Simulation summary

| Crystal | System | Method | Remark | Atomic layer deposition window, upper temperature (scanned 50–400 °C) [°C] |
|---|---|---|---|---|
| thermal ALD cycle W(CO)6/purge/O2/purge/NH3/purge for W growth on W(110) | doses: 10 Pa for 2 s then 100 Pa for 10 s then 100 Pa for 10 s, with 5 s purges | a mean-field microkinetic model on rev-vdW-DF2 (worse than guessing on published processes) | this model missed its lab check; the model has no sink for the precursor's carbon, so any that stays limits growth; no sign that the precursor is stable; saturation is unsure, as dense layers rebuild the surface; rests on which adsorbates are assumed to crowd each other; the precursor may go on decomposing, so the real window may end far lower; the film may be impure | 400 |
| thermal Ru ALD (Ru(dmpd)2 + O2) on Ru(10-15) | doses: 10 Pa for 2 s then 100 Pa for 10 s, with 5 s purges, dmpd: 2,4-dimethylpentadienyl | a mean-field microkinetic model on rev-vdW-DF2 (worse than guessing on published processes) | this model missed its lab check; every site acts as a step edge in the model; the precursor already loosens a ligand as it lands; the model has no sink for the precursor's carbon, so any that stays limits growth; no sign that the precursor is stable; saturation is unsure, as dense layers rebuild the surface; rests on which adsorbates are assumed to crowd each other; the precursor may go on decomposing, so the real window may end far lower; the film may be impure | 400 |